Compound  System  Method  Remark  Minimum energy thermochemically required for the reaction at 0 K [eV]
process MoH₂F₂(g) + e⁻ → MoHF₂(g) + H⁺(g) + 2e⁻  -  PBE0-D3(BJ)//ωB97X-D3(BJ)  not checked against measurements; a ground state's spin is unsure  16.13
gas-phase ion-pair formation e⁻ + HfI(NMe2) → Hf(NMe2)⁺ + I⁻ + e⁻  -  CCSD(T)//ωB97X-D3(BJ)  not checked against measurements; spin-contaminated  6.67
gas-phase dissociative electron attachment e⁻ + Zr(OMe)3 → Zr(OMe)2 + OCH3⁻  -  B2GP-PLYP-D3(BJ)//ωB97X-D3(BJ)  not checked against measurements; a ground state's spin is unsure  3.77
gas-phase dissociative ionization e⁻ + AlMe2(OH) → AlMe2 + OH⁺ + 2 e⁻  -  CCSD(T)//ωB97X-D3(BJ)  not checked against measurements  18.59
gas-phase dissociative ionization e⁻ + InMe2Et → InMe2⁺ + C2H5 + 2 e⁻  -  B2GP-PLYP-D3(BJ)//ωB97X-D3(BJ)  not checked against measurements  8.20
gas-phase EI fragmentation pathway HfF₃(OH) + e⁻ → [HfF₃]⁺ + OH + 2e⁻  -  B2GP-PLYP-D3(BJ)//ωB97X-D3(BJ)  not checked against measurements  13.85
gas-phase ion-pair formation e⁻ + SiCpF → SiF⁺ + Cp⁻ + e⁻  -  ωB97M-V//ωB97X-D3(BJ)  not checked against measurements  8.73
process TaHF(g) + e⁻ → TaH(g) + F⁺(g) + 2e⁻  -  PBE0-D3(BJ)//ωB97X-D3(BJ)  not checked against measurements; includes a large, rough spin-orbit shift; a ground state's spin is unsure  23.91
reaction PbI₄(g) + e⁻ → PbI₃(g) + I⁻(g)  -  PBE0-D3(BJ)//ωB97X-D3(BJ)  not checked against measurements  -1.41
gas-phase dissociative electron attachment e⁻ + SiCl3(OtBu) → SiCl3 + OtBu⁻  -  PBE0-D3(BJ)//ωB97X-D3(BJ)  not checked against measurements  3.15
gas-phase ion-pair formation e⁻ + AlMe2(OiPr) → AlMe(OiPr)⁺ + CH3⁻ + e⁻  -  r²SCAN-D4//ωB97X-D3(BJ)  not checked against measurements  9.77
dissociative electron attachment to gas-phase WO₂H yielding W(O)H⁻ + O  -  r²SCAN-D4//ωB97X-D3(BJ)  not checked against measurements  6.30
gas-phase dissociative ionization e⁻ + BMe2(OEt) → BMe(OEt) + CH3⁺ + 2 e⁻  -  B2GP-PLYP-D3(BJ)//ωB97X-D3(BJ)  not checked against measurements  14.04
dissociative electron attachment to gas-phase BBr₂I yielding BBr₂⁻ + I  -  r²SCAN-D4//ωB97X-D3(BJ)  not checked against measurements  1.87
electron-induced dipolar dissociation of gaseous CoFCl₂ into F⁻ and CoCl₂⁺  -  CCSD(T)//ωB97X-D3(BJ)  not checked against measurements  10.16
the gas-phase dissociative ionization e⁻ + AsHF → AsF + H⁺ + 2 e⁻  -  CCSD(T)//ωB97X-D3(BJ)  not checked against measurements  16.36
the gas-phase dissociative electron attachment e⁻ + Mn(OH)2 → Mn(OH)⁻ + OH  -  CCSD(T)//ωB97X-D3(BJ)  not checked against measurements  3.43
gas-phase dissociative electron attachment e⁻ + InMe2(Me-amd) → InMe(Me-amd) + CH3⁻  Me-amd: N,N'-dimethylacetamidinato  r²SCAN-D4//ωB97X-D3(BJ)  not checked against measurements  2.62
gas-phase dissociative electron attachment e⁻ + SnHMe2 → SnHMe + CH3⁻  -  PBE0-D3(BJ)//ωB97X-D3(BJ)  not checked against measurements  1.82
gas-phase dissociative ionization e⁻ + InCpCl2 → InCl2⁺ + Cp + 2 e⁻  -  B2GP-PLYP-D3(BJ)//ωB97X-D3(BJ)  not checked against measurements  10.44
process POI(g) + e⁻ → PI(g) + O⁺(g) + 2e⁻  -  PBE0-D3(BJ)//ωB97X-D3(BJ)  not checked against measurements  19.88
gas-phase dissociative ionization e⁻ + GaF3(thf) → GaF2(thf)⁺ + F + 2 e⁻  thf: tetrahydrofuran  r²SCAN-D4//ωB97X-D3(BJ)  not checked against measurements  12.38
electron-induced dipolar dissociation of gaseous BCl₂Br into Cl⁻ and BClBr⁺  -  ωB97M-V//ωB97X-D3(BJ)  not checked against measurements  8.66
electron-impact ion-pair formation from gas-phase SnCl₂(NH₂) yielding SnCl₂⁺ and NH₂⁻  -  PBE0-D3(BJ)//ωB97X-D3(BJ)  not checked against measurements  10.58